GaAl7N4Sb4 [No. 160]; HSE; volume 17.5 Å³ per atom